[PET-OMat-S (machine-learned potential)] SrGeN2 (space group P21/c), neutral missing strontium atom, supercell size: 32 atoms, reference: pure elements: defect formation enthalpy ΔH_f = 5.32 eV
[r²SCAN+SOC] Ti4WIn3 (space group P4/mmm), neutral indium antisite on the tungsten site, supercell size: 32 atoms, reference: pure elements: defect formation enthalpy ΔH_f = 0.17 eV
[MACE-MPA-0 (machine-learned potential)] Fe3PtNi4 (space group I4/mmm), neutral nickel antisite on the platinum site, supercell size: 32 atoms, reference: pure elements: defect formation enthalpy ΔH_f = 0.43 eV
[r²SCAN+rVV10] In2GaAl3Sb6 (space group Pm), neutral O interstitial, 24-atom cell, from the pure elements (remark: doubtful: it includes the strain energy of another functional's geometry): defect formation enthalpy ΔH_f = -2.23 eV
[PBEsol] SrMg9Y2 (space group R-3m), neutral missing yttrium atom, supercell size: 48 atoms, reference: pure elements: defect formation enthalpy ΔH_f = 1.90 eV
[MACE-MPA-0 (machine-learned potential)] HgZnSe2 (space group P-4m2), neutral missing selenium atom, supercell size: 32 atoms, reference: pure elements: defect formation enthalpy ΔH_f = 1.80 eV
[PBEsol] Ag2MnAlS4 (space group I-4), neutral Ag vacancy (site 2 of 2), 32-atom cell, from the pure elements: defect formation enthalpy ΔH_f = 0.85 eV
[r2SCAN] Ca6InO8 (space group Fm-3m), neutral missing calcium atom, supercell size: 30 atoms, reference: pure elements: defect formation enthalpy ΔH_f = 9.96 eV
[rMS-RPBEl] Y8PtSe3S4 (space group R-3m), neutral missing yttrium atom (next to 3 S and 3 Se), supercell size: 64 atoms, reference: pure elements (remark: doubtful: it includes the strain energy of another functional's geometry): defect formation enthalpy ΔH_f = 0.90 eV
[LDA] Y2Au3Al4Sn (space group P-4m2), neutral Al vacancy (site 1 of 3), 40-atom cell, from the pure elements (remark: doubtful: it includes the strain energy of another functional's geometry): defect formation enthalpy ΔH_f = 2.69 eV
[PBEsol] Sr2CaPd3Sb4 (space group P-4m2), neutral antimony antisite on the palladium site (5-fold site), supercell size: 30 atoms, reference: pure elements: defect formation enthalpy ΔH_f = 2.20 eV
[LDA] Al2TaNbO8 (space group Cm), neutral Al vacancy (site 1 of 2), 36-atom cell, from the pure elements (remark: doubtful: it includes the strain energy of another functional's geometry): defect formation enthalpy ΔH_f = 14.59 eV
[HSE06] Si4CGe3 (space group C2), neutral interstitial carbon, supercell size: 64 atoms, reference: pure elements (remark: doubtful: it includes the strain energy of another functional's geometry): defect formation enthalpy ΔH_f = 3.08 eV
[r²SCAN+rVV10] Ir3Ni5Si8 (space group Cm), neutral missing nickel atom (next to 2 Ir, 2 Ni and 6 Si), supercell size: 32 atoms, reference: pure elements: defect formation enthalpy ΔH_f = 2.39 eV
[PBEsol] K2SrSnCl6 (space group R3), neutral Sr-on-K antisite (site 1 of 2), 30-atom cell, from the pure elements: defect formation enthalpy ΔH_f = -0.19 eV
[PBEsol+D3] In8PAs7 (space group Pm), neutral missing arsenic atom (site 5 of 7), supercell size: 32 atoms, reference: pure elements (remark: doubtful: it includes the strain energy of another functional's geometry): defect formation enthalpy ΔH_f = 2.43 eV
[HSE06] RbZn2BO3Br2 (space group R32), neutral B vacancy, 36-atom cell, from the pure elements: defect formation enthalpy ΔH_f = 11.36 eV
[HSE06] Ba2SiS4 (space group P21/m), neutral missing sulfur atom (site 1 of 3), supercell size: 28 atoms, reference: pure elements (remark: doubtful: it includes the strain energy of another functional's geometry): defect formation enthalpy ΔH_f = 3.10 eV
[HSE06] Sc3AgAl3Ge2 (space group P31m), neutral aluminum antisite on the scandium site, supercell size: 27 atoms, reference: pure elements (remark: doubtful: it includes the strain energy of another functional's geometry): defect formation enthalpy ΔH_f = 2.30 eV
[PET-OMAD-S (machine-learned potential)] Pd2InO4 (space group I41/a), neutral missing indium atom, supercell size: 28 atoms, reference: pure elements: defect formation enthalpy ΔH_f = 6.85 eV
[r2SCAN] Zr2Sn (space group Pnma), neutral tin antisite on the zirconium site (site 2 of 2), Zr-rich limit, 24-atom supercell: defect formation enthalpy ΔH_f = 2.31 eV
[PBEsol] Ni6Sb (space group P4/mmm), neutral antimony antisite on the nickel site (site 1 of 3), Sb-rich limit, 28-atom supercell: defect formation enthalpy ΔH_f = -0.14 eV
[MACE-MPA-0 (machine-learned potential)] Zr2TiMoC4 (space group R3m), neutral molybdenum antisite on the titanium site, supercell size: 32 atoms, reference: pure elements: defect formation enthalpy ΔH_f = 1.47 eV
[r2SCAN] Nb7Au (space group P4/mmm), neutral gold antisite on the niobium site (site 2 of 3), Au-rich limit, 32-atom supercell: defect formation enthalpy ΔH_f = 0.32 eV